We ran DFT (r2SCAN) on LiNi2S2 (P-3m1, No. 164) and found that its E_f is -0.68 eV atom⁻¹.
When Sc4AsTe3(10-12) (P63/mmc, No. 194) is calculated with r2SCAN+rVV10, the specific surface energy is 1.01 J/m2.
We ran r2SCAN+U on Cr6O11 (P-1, No. 2) and found that its maximum atomic magnetic moment μ_max is 2.17 μB, its Js is 1.00 T, its magnitude of the spin polarization at the Fermi level is 100 % and its energy gain of the FM state over the most stable alternative spin configuration is 21 meV per magnetic atom.
When Sc5Ge4 (Cmce) is calculated with r2SCAN, harmonic, the lowest zone-centre optical mode frequency calculated with r2SCAN (negative if imaginary) is 87 1/cm, the highest Γ-point phonon frequency without LO-TO splitting (r2SCAN) is 268 1/cm, the lowest cell-doubling phonon frequency (r2SCAN, negative if imaginary) is 23 1/cm, the r2SCAN imaginary soft-mode frequency (most negative value, 0 if none) is 0 1/cm, the highest frequency in the r²SCAN phonon dispersion is 268 1/cm and the first moment of the normalized r2SCAN phonon density of states is 178 1/cm.
When PdBi(10-12) (P63/mmc, No. 194) is calculated with r2SCAN+rVV10, the electron work function is 4.52 eV.
When ScNiZn (Cmcm, No. 63) is calculated with r2SCAN+rVV10, the average volume per atom is 15.1 Å3/atom.
When Sr4BiAsO (I4mm, No. 107) is calculated with hybrid DFT (HSE06), the calculated smallest direct band-gap energy Eg,dir is 1.71 eV.
When Ti2TaAlC2(0001) (P63/mmc, No. 194) is calculated with DFT (r2SCAN), the specific surface energy is 2.19 J/m2.
When Ca7GeRu16O48 (Cm, No. 8) is calculated with DFT (r2SCAN), the calculated band gap is 0.89 eV.
We ran HSE06 with spin-orbit coupling where it matters, over all directions on Y3GaO6 (Cmc21, No. 36) and found that its conduction-band effective mass is 0.48 m_0.
We ran DFT (r2SCAN) on Os2B3 (P63/mmc) and found that its r2SCAN resistivity of a square wire of width 8 nm at 300 K is 14.2 micro-ohm cm.
When La3Nd2Sn4(11-3) (P21/c, No. 14) is calculated with r2SCAN+rVV10 (remark: perhaps lowered by a distortion), the specific surface energy is 1.03 J/m2.